* GaSe on antimonene: r2SCAN+rVV10 binding energy Eb 11.12 meV/Å², van der Waals gap 3.757 Å, interfacial dipole -0.053 eV
* crystalline Ti3Al on amorphous ZrO2 with 2 O/nm² between them: r2SCAN with HSE06 band edges (remark: a learned potential made the glass; doubtful) p-type Schottky barrier 4.162 eV
* Imm2 Cu2GeTe3(010) on Pnma Sb2Se3(100): r2SCAN+rVV10 (remark: this method failed a lab check: work of separation) work of interfacial separation 0.22 J/m^2
* tetragonal SnO2(101)/trigonal TiS2(0001) junction: r2SCAN+rVV10 with HSE06 band edges VBM of SnO2 relative to TiS2 -1.88 eV, CBM of SnO2 relative to TiS2 0.35 eV
* Pt in place of Ti at the interface of TiSi(001) on Si(111), 1.95×10¹⁴ per cm²: DFT-HSE06 (remark: another sort of site lies lower; the contact is strongly strained; an idealized interface; the same calculation in r2SCAN failed its lab check) energy of the substitutional solute in the first atomic layer on the Si side, relative to the primary interface site -0.51 eV, ΔE vs. main interface site (Ti site, TiSi atomic layer 1) 0.00 eV, energy change on moving the impurity from the main interface site to the Ti site in the bulk of TiSi 0.51 eV
* LaScO3(100)/Os(0001) interface: r2SCAN+rVV10 with HSE06 band edges n-type Schottky barrier 2.84 eV
* MoNi3/AlGaAs2(110) Schottky junction: r2SCAN with HSE06 band edges (remark: this method failed its lab check) n-type Schottky barrier 0.80 eV, p-type Schottky barrier 0.94 eV
* tetragonal AlInP2(100) [zincblende (110)] on top of cubic Rb2PbCl6(110): r2SCAN+rVV10 work of interfacial separation 1.35 J/m^2, minimum distance across the interface d_min 2.10 Å, interfacial dipole -0.47 eV
* cubic ZnS(110) on top of cubic BAs(110): r2SCAN+rVV10 work of interfacial separation 0.77 J/m^2, minimum distance across the interface d_min 1.94 Å, interfacial dipole -0.32 eV
* W3Si on amorphous HfO2: DFT-r2SCAN (remark: a learned potential made the glass) vacuum work function of the electrode cleaved from the insulator 4.282 eV, rigid work of separation 2.066 J/m^2
* WP2/AlN(0001) Schottky junction: r2SCAN with HSE06 band edges (remark: this method failed its lab check) n-type Schottky barrier 2.73 eV, p-type Schottky barrier 2.87 eV
* orthorhombic Cu2GeTe3(010) on orthorhombic BaTiO3(100): r2SCAN+rVV10 with HSE06 band edges (remark: this method failed a lab check: a barrier's change between two metals on one substrate) n-type Schottky barrier 2.13 eV, p-type Schottky barrier 1.39 eV
* P42/mnm TiO2(100) on Fm-3m RbCl(100): r2SCAN+rVV10 with HSE06 band edges VBM of TiO2 relative to RbCl -0.48 eV, CBM of TiO2 relative to RbCl -3.40 eV
* Fd-3m CoAl2O4(111) on R-3m RbTmO2(0001): r2SCAN+rVV10 with HSE06 band edges (remark: 4f levels left out) VBM of CoAl2O4 relative to RbTmO2 -1.98 eV, CBM of CoAl2O4 relative to RbTmO2 -2.01 eV
* amorphous Be0.9Ti0.1O1.1/Si: r2SCAN with hybrid band edges (remark: a learned potential made the glass; this method failed its lab check) conduction-band offset ΔEc (Be0.9Ti0.1O1.1 relative to Si) 1.553 eV, valence-band offset ΔEv (hole barrier) 4.008 eV
* β-silicon nitride-type Si3N4(0001)/Cu(001) interface: r2SCAN+rVV10 (remark: this method failed its lab check) work of separation (WoS) 1.43 J/m^2, work of adhesion (lesser of the work of separation and twice the metal surface energy) 1.43 J/m^2, contact angle 107 degrees
* tetragonal AgInS2(110)/tetragonal MgGeAs2(110) junction: DFT-HSE06 (remark: not checked against measurements) VBM of AgInS2 relative to MgGeAs2 -0.66 eV, CBM of AgInS2 relative to MgGeAs2 -0.73 eV
* tetragonal Mo2N(001) on top of orthorhombic In4Se3(010): r2SCAN+rVV10 minimum distance across the interface d_min 2.73 Å, interfacial dipole -0.35 eV
* cubic NdCd(110) on top of orthorhombic IrSi(010): r2SCAN+rVV10 work of interfacial separation 3.16 J/m^2, minimum distance across the interface d_min 2.61 Å, CPD -1.42 eV
* cubic InAs(111)A on top of trigonal Ag2BaS2(0001): r2SCAN+rVV10 work of interfacial separation 0.88 J/m^2, minimum distance across the interface d_min 2.63 Å, interfacial dipole -0.17 eV
* Ga0.25Al0.75Sb/Ga0.625Al0.375Sb interface on GaSb(001): HSE06 + spin-orbit coupling CBM of Ga0.625Al0.375Sb relative to Ga0.25Al0.75Sb -0.124 eV, VBM of Ga0.25Al0.75Sb relative to Ga0.625Al0.375Sb -0.168 eV, computed energy gap of Ga0.25Al0.75Sb 1.350 eV, computed energy gap of Ga0.625Al0.375Sb 1.058 eV
* hexagonal WC(10-10) on top of monoclinic LaVO4(011): r2SCAN+rVV10 minimum distance across the interface d_min 1.41 Å, interfacial dipole 0.85 eV
* amorphous Tm0.7Al0.3O0.91N0.39/Si: dielectric-dependent PBE0 (remark: a learned potential made the glass; this method failed its lab check; 4f levels left out) computed Eg (insulator) 4.201 eV
* cubic Mo(111) on trigonal MgAl2C2(0001): r2SCAN+rVV10 with HSE06 band edges (remark: this method failed a lab check: a barrier's change between two metals on one substrate) n-type Schottky barrier 1.29 eV, p-type Schottky barrier 1.23 eV
* amorphous Ta0.9Sc0.1O2.4/GaN: r2SCAN with hybrid band edges (remark: a learned potential made the glass) valence-band offset ΔEv (hole barrier) 1.161 eV
* hexagonal MoTe2(0001)/tetragonal Ca4P2O(001) junction: r2SCAN+rVV10 with HSE06 band edges VBM of MoTe2 relative to Ca4P2O -0.45 eV, CBM of MoTe2 relative to Ca4P2O -1.28 eV
* monoclinic Cu2SiSe3(010)/cubic AgCl(110) junction: r2SCAN+rVV10 with HSE06 band edges VBM of Cu2SiSe3 relative to AgCl 1.78 eV, CBM of Cu2SiSe3 relative to AgCl 0.84 eV
* hexagonal Cr2AlC(0001) on trigonal BaMg2P2(0001): r2SCAN+rVV10 with HSE06 band edges (remark: this method failed a lab check: a barrier's change between two metals on one substrate) n-type Schottky barrier -0.01 eV, p-type Schottky barrier 1.76 eV
* HfGe2 on InP(110): DFT-r2SCAN interfacial energy 0.55 J/m^2
* monoclinic PbTi3O7(100) on top of cubic SnTe(110): r2SCAN+rVV10 work of interfacial separation 0.52 J/m^2, minimum distance across the interface d_min 2.07 Å, interfacial dipole -1.07 eV
* Sb_Ge or Sb_Si at the Si0.75Ge0.25/Si(110) interface, 1.19·10¹⁴ at./cm²: DFT-HSE06 (remark: the alloy is an ordered stand-in) total energy with the impurity replacing Si in the interior of Si minus that with it at the main interface site 0.01 eV, energy of the substitutional solute in the first atomic layer on the Si side, relative to the primary interface site 0.01 eV, ΔE vs. main interface site (Ge site, Si0.75Ge0.25 atomic layer 1) 0.00 eV, energy change on moving the impurity from the main interface site to the Ge site in the bulk of Si0.75Ge0.25 0.00 eV
* LuB2/3C-SiC(001) Schottky junction: DFT-r2SCAN interfacial energy 2.35 J/m^2